Simulation summary

At the GGA-PBEsol level, GaAlAsSb (No. 160) shows a lowest zone-center optical phonon frequency (negative if imaginary) of 53.24 1/cm. At the DFT-LDA level, zinc germanium nitride (No. 156) (ε_[11-20] = +1.6%, uniaxial) shows a lowest zone-center optical phonon frequency (negative if imaginary) of 118.5 1/cm. At the r²SCAN level, KBiTe2 (No. 166) ((0001) biaxial strain, ε∥ = +1.6%, ε⊥ = 0) shows a lowest zone-center optical phonon frequency (negative if imaginary) of 52.66 1/cm, an ε∞ (isotropic average) of 10.16 and a direction-averaged n(0) of 3.188. According to GGA-PBE, AlCu (No. 59) ((010) biaxial strain, ε∥ = +3.6%, ε⊥ = 0) has a lowest zone-center optical phonon frequency (negative if imaginary) of 103.9 1/cm. According to r²SCAN, L12 Cu3Ag ((001) biaxial strain, ε∥ = +2%, ε⊥ = 0) has a lowest zone-center optical phonon frequency (negative if imaginary) of 111.2 1/cm. According to PET-OMAD-S (machine-learned potential), ordered CdS0.5Se0.5 (No. 156) (ε_[0001] = -1.5%, uniaxial) has a lowest zone-center optical phonon frequency (negative if imaginary) of 35.35 1/cm. At the GGA-PBEsol level, ordered CdS0.75Te0.25 (No. 156) shows a lowest zone-center optical phonon frequency (negative if imaginary) of 23.19 1/cm. According to GGA-PBE, a sheet of GaHO2 has a lowest zone-center optical phonon frequency (negative if imaginary) of 64.70 1/cm. According to PET-OMat-S (machine-learned potential), CuCo2Ni (No. 25) has a lowest zone-center optical phonon frequency (negative if imaginary) of 117.5 1/cm. At the GGA-PBE level, ordered Cd0.5Zn0.5S (No. 156) shows a lowest zone-center optical phonon frequency (negative if imaginary) of 53.08 1/cm and an ε∞ (isotropic average) of 6.034. At the GGA-PBEsol level, MgZnO2 (P3m1) (-1.5% biaxial strain in the (0001) plane) shows a lowest zone-center optical phonon frequency (negative if imaginary) of 124.6 1/cm, an ε∞ (isotropic average) of 3.775 and a direction-averaged n(0) of 1.943. At the PET-OMAD-S (machine-learned potential) level, Hf3Ge3N8 (No. 166) shows a lowest zone-center optical phonon frequency (negative if imaginary) of 52.54 1/cm. According to DFT-LDA, ordered Ge1.5Si1.5N4 (No. 44) (ε_biax = -1.5% in the (001) plane) has a lowest zone-center optical phonon frequency (negative if imaginary) of 171.6 1/cm, an ε∞ (isotropic average) of 5.837 and a direction-averaged n(0) of 2.416. At the SevenNet-0 (machine-learned potential) level, InGaBAs3 (No. 156) shows a lowest zone-center optical phonon frequency (negative if imaginary) of 41.63 1/cm. According to r²SCAN, Li2CrSe2 (P-4m2) has a lowest zone-center optical phonon frequency (negative if imaginary) of 100.4 1/cm. At the PET-OMat-S (machine-learned potential) level, Hg2Ca2AsSb (No. 99) shows a lowest zone-center optical phonon frequency (negative if imaginary) of 24.69 1/cm. At the MACE-MPA-0 (machine-learned potential) level, SrPbZr2O6 (No. 121) (ε_biax = -3% in the (001) plane) shows a lowest zone-center optical phonon frequency (negative if imaginary) of -73.10 1/cm. According to MACE-MPA-0 (machine-learned potential), ordered Si0.5Sn0.5 (No. 225) (ε_biax = -0.75% in the (001) plane) has a lowest zone-center optical phonon frequency (negative if imaginary) of 164.8 1/cm. At the GGA-PBEsol level, ordered Mg0.75Cd0.25 (No. 221) (ε_[001] = +1.6%, uniaxial) shows a lowest zone-center optical phonon frequency (negative if imaginary) of 116.7 1/cm. According to PET-OMAD-S (machine-learned potential), LaCd4 (No. 139) has a lowest zone-center optical phonon frequency (negative if imaginary) of 51.99 1/cm. According to PET-MAD-S 1.6 (machine-learned potential), WMo2 (No. 164) ((0001) biaxial strain, ε∥ = +1%, ε⊥ = 0) has a lowest zone-center optical phonon frequency (negative if imaginary) of 158.5 1/cm. At the GFN1-xTB (tight binding) level, a sheet of platinum disulfide shows a lowest zone-center optical phonon frequency (negative if imaginary) of 252.5 1/cm. At the SevenNet-l3i5 (machine-learned potential) level, Tl2SbBi (No. 115) shows a lowest zone-center optical phonon frequency (negative if imaginary) of 15.04 1/cm. At the PET-MAD-S 1.6 (machine-learned potential) level, TaW2Mo (No. 47) shows a lowest zone-center optical phonon frequency (negative if imaginary) of 121.0 1/cm. According to GGA-PBE, AgAl (P213) has a lowest zone-center optical phonon frequency (negative if imaginary) of 55.16 1/cm. At the SevenNet-0 (machine-learned potential) level, Ge2ZrTiO6 (No. 225) shows a lowest zone-center optical phonon frequency (negative if imaginary) of -295.6 1/cm. According to GGA-PBEsol, ordered AlP0.5As0.5 (No. 160) (ε_[0001] = -1.5%, uniaxial) has a lowest zone-center optical phonon frequency (negative if imaginary) of 82.76 1/cm and an ε∞ (isotropic average) of 8.879. According to GGA-PBEsol, PtPdGa2 (No. 123) has a lowest zone-center optical phonon frequency (negative if imaginary) of 56.89 1/cm. According to MACE-MPA-0 (machine-learned potential), W2TiVO8 (Cm) has a lowest zone-center optical phonon frequency (negative if imaginary) of -39.09 1/cm. At the PBE+D3(BJ) level, WSSe (R3m) shows a lowest zone-center optical phonon frequency (negative if imaginary) of 201.7 1/cm. According to vdW-DF, anatase hafnium oxide ((001) biaxial strain, ε∥ = +1%, ε⊥ = 0) has a lowest zone-center optical phonon frequency (negative if imaginary) of 106.4 1/cm. According to GGA-PBEsol, K2Ag2SeTe (No. 99) (+2.4% strain along [001], no Poisson relaxation) has a lowest zone-center optical phonon frequency (negative if imaginary) of 18.15 1/cm.